With r2SCAN meta-GGA, we obtain for TiMoN2 (R-3m) a near-Fermi-level density of states (DOS, window half-width ≈ 0.2 eV) of 0.527 states/eV per atom and a mean carrier speed at the Fermi energy of 5.291 10⁵ m/s. With PBE+D3(BJ), we obtain for hexagonal B3 Fe1 N4 (P6̄m2, hexagonal) (at 0.5 GPa) a near-Fermi-level density of states (DOS, window half-width ≈ 0.2 eV) of 0.171 states/eV per atom. Calculations on tetragonal As2 Co1 Mn1 Na2 (P4̄m2, tetragonal) ((110) plane strained biaxially by +0.8%) with WC (remark: doubtful) yield a near-Fermi-level density of states (DOS, window half-width ≈ 0.2 eV) of 0.620 states/eV per atom, a spin polarization near the Fermi level of 17.53 % and a maximum local spin moment of 2.744 μ_B. Calculations on Mn2NiAuSb2 (R3m) (-0.5% biaxial strain in the (0001) plane) with DFT (PBE) yield a near-Fermi-level density of states (DOS, window half-width ≈ 0.2 eV) of 0.250 states/eV per atom, a spin polarization near the Fermi level of 42.86 %, a maximum local spin moment of 4.043 μ_B, an E_strain of 0.480 meV atom⁻¹ and a mean in-plane stress σ∥ (positive = tensile) of -0.705 GPa. With WC, we obtain for trigonal Mn1 Nb1 P2 (P3̄m1, trigonal) a near-Fermi-level density of states (DOS, window half-width ≈ 0.2 eV) of 0.571 states/eV per atom, a mean carrier speed at the Fermi energy of 3.146 10⁵ m/s, a spin polarization near the Fermi level of -14.24 % and a maximum local spin moment of 2.080 μ_B. With rev-vdW-DF2, we obtain for rhombohedral Cd1 Pb1 Sn1 Te4 (R3m, rhombohedral) (uniaxial ε_[0001] = -4.5%, ε⊥ = 0) a near-Fermi-level density of states (DOS, window half-width ≈ 0.2 eV) of 0.535 states/eV per atom. Calculations on tetragonal Al2 Ni1 Ru1 (P4/mmm, tetragonal) ((001) plane strained biaxially by +0.8%) with DFT (PBE) yield a near-Fermi-level density of states (DOS, window half-width ≈ 0.2 eV) of 0.348 states/eV per atom, a mean carrier speed at the Fermi energy of 5.312 10⁵ m/s, an E_strain of 1.550 meV atom⁻¹ and a mean in-plane stress σ∥ (positive = tensile) of 2.494 GPa. With DFT-LDA, we obtain for monoclinic Re1 W7 (C2/m, monoclinic) a near-Fermi-level density of states (DOS, window half-width ≈ 0.2 eV) of 0.610 states/eV per atom. Calculations on monoclinic ordered Ta₀.₅Nb₀.₅Al₃ (C2/m, monoclinic) with PW91 yield a near-Fermi-level density of states (DOS, window half-width ≈ 0.2 eV) of 0.135 states/eV per atom. Calculations on tetragonal Pb1 Se5 Zn4 (I4/mmm, tetragonal) (at 3 GPa) with DFT (PBE) (remark: doubtful) yield a near-Fermi-level density of states (DOS, window half-width ≈ 0.2 eV) of 0.167 states/eV per atom. With DFT (PBEsol), we obtain for NiIn2 (P-3m1) a near-Fermi-level density of states (DOS, window half-width ≈ 0.2 eV) of 0.614 states/eV per atom and a mean carrier speed at the Fermi energy of 5.947 10⁵ m/s. Calculations on tetragonal Cu1 Pt1 Zr2 (P4/mmm, tetragonal) with r2SCAN+SOC yield a near-Fermi-level density of states (DOS, window half-width ≈ 0.2 eV) of 0.856 states/eV per atom. Calculations on WReSe4 (P-6m2) with PBE+D3(BJ) yield a near-Fermi-level density of states (DOS, window half-width ≈ 0.2 eV) of 0.560 states/eV per atom, a spin polarization near the Fermi level of 8.41 % and a maximum local spin moment of 0.250 μ_B. With r2SCAN meta-GGA, we obtain for hcp Ag (P63/mmc) a near-Fermi-level density of states (DOS, window half-width ≈ 0.2 eV) of 0.268 states/eV per atom and a mean carrier speed at the Fermi energy of 14.08 10⁵ m/s. With PW91, we obtain for trigonal Au1 Pd3 Sn2 (P3̄m1, trigonal) (+2% uniaxial deformation along [11̄00]) a near-Fermi-level density of states (DOS, window half-width ≈ 0.2 eV) of 0.331 states/eV per atom, an E_strain of 1.316 meV atom⁻¹ and a uniaxial tensile stress (negative in compression) of 1.052 GPa. With DFT-LDA, we obtain for trigonal Ag1 Cu1 (P3m1, trigonal) a near-Fermi-level density of states (DOS, window half-width ≈ 0.2 eV) of 0.273 states/eV per atom and a mean carrier speed at the Fermi energy of 11.60 10⁵ m/s. Calculations on Si2GeSn (R3m) (+1% uniaxial strain along [0001], other dimensions held) with DFT (PBE) yield a near-Fermi-level density of states (DOS, window half-width ≈ 0.2 eV) of 0.066 states/eV per atom. Calculations on HfZrCN (P4/mmm) (at 3 GPa) with DFT (PBE) yield a near-Fermi-level density of states (DOS, window half-width ≈ 0.2 eV) of 0.232 states/eV per atom and a mean carrier speed at the Fermi energy of 8.642 10⁵ m/s. Calculations on orthorhombic Mo1 N1 Ti1 (Imma, orthorhombic) (+1% uniaxial deformation along [010]) with DFT (PBEsol) yield a near-Fermi-level density of states (DOS, window half-width ≈ 0.2 eV) of 0.604 states/eV per atom, an E_strain of 1.479 meV atom⁻¹ and a uniaxial tensile stress (negative in compression) of 3.991 GPa. With r2SCAN meta-GGA, we obtain for orthorhombic ordered W₀.₅Mo₀.₅N (Pmm2, orthorhombic) (uniaxial ε_[100] = +1.5%, ε⊥ = 0) a near-Fermi-level density of states (DOS, window half-width ≈ 0.2 eV) of 0.521 states/eV per atom, a mean carrier speed at the Fermi energy of 5.465 10⁵ m/s, an E_strain of 4.363 meV atom⁻¹ and a uniaxial tensile stress (negative in compression) of 9.305 GPa. Calculations on rhombohedral ordered GaTe₀.₅S₀.₅ (R3̄m, rhombohedral) with SCAN yield a near-Fermi-level density of states (DOS, window half-width ≈ 0.2 eV) of 0.424 states/eV per atom and a mean carrier speed at the Fermi energy of 8.563 10⁵ m/s. Calculations on CsCl-type RuAl (+2% uniaxial deformation along [111]) with DFT (PBEsol) yield a near-Fermi-level density of states (DOS, window half-width ≈ 0.2 eV) of 0.797 states/eV per atom, a mean carrier speed at the Fermi energy of 5.536 10⁵ m/s, an E_strain of 5.181 meV atom⁻¹ and a uniaxial tensile stress (negative in compression) of 6.143 GPa. Calculations on tetragonal Nb1 O6 Sn1 Sr2 (P4/m, tetragonal) with DFT (PBEsol) yield a near-Fermi-level density of states (DOS, window half-width ≈ 0.2 eV) of 0.337 states/eV per atom. Calculations on orthorhombic Ge1 Ta2 Te1 (Imm2, orthorhombic) ((010) plane strained biaxially by +3%) with TPSS yield a near-Fermi-level density of states (DOS, window half-width ≈ 0.2 eV) of 0.244 states/eV per atom and a mean carrier speed at the Fermi energy of 3.973 10⁵ m/s. With DFT (PBEsol), we obtain for cubic Co4 Mo1 Ti1 (F4̄3m, cubic) a near-Fermi-level density of states (DOS, window half-width ≈ 0.2 eV) of 1.749 states/eV per atom. With DFT (PBE), we obtain for orthorhombic ordered Hf₀.₅Zr₀.₅N (Pmmn, orthorhombic) ((001) plane strained biaxially by -1%) a near-Fermi-level density of states (DOS, window half-width ≈ 0.2 eV) of 0.257 states/eV per atom, an E_strain of 4.446 meV atom⁻¹ and a mean in-plane stress σ∥ (positive = tensile) of -5.861 GPa. Calculations on Hf2TaNbC4 (C2/m) with DFT (PBE) yield a near-Fermi-level density of states (DOS, window half-width ≈ 0.2 eV) of 0.301 states/eV per atom. With DFT (PBEsol), we obtain for orthorhombic Ge1 Si3 Ta1 W3 (Pmm2, orthorhombic) ((100) plane strained biaxially by -1.6%) a near-Fermi-level density of states (DOS, window half-width ≈ 0.2 eV) of 0.539 states/eV per atom, an E_strain of 7.954 meV atom⁻¹ and a mean in-plane stress σ∥ (positive = tensile) of -4.907 GPa. With DFT (PBE), we obtain for tetragonal Hg4 S1 Se1 Te2 (P4/mmm, tetragonal) (in the Cd₄SSeTe₂ lattice) a near-Fermi-level density of states (DOS, window half-width ≈ 0.2 eV) of 0.543 states/eV per atom. With r2SCAN meta-GGA, we obtain for orthorhombic Cd1 Ga1 (Pnma, orthorhombic) a near-Fermi-level density of states (DOS, window half-width ≈ 0.2 eV) of 0.335 states/eV per atom. With r2SCAN+rVV10, we obtain for orthorhombic Ca1 Nb2 O6 Sr1 (Imm2, orthorhombic) a near-Fermi-level density of states (DOS, window half-width ≈ 0.2 eV) of 0.288 states/eV per atom. Calculations on cubic As1 Tl1 (Pm3̄m, cubic) with DFT (PBEsol) yield a near-Fermi-level density of states (DOS, window half-width ≈ 0.2 eV) of 0.598 states/eV per atom.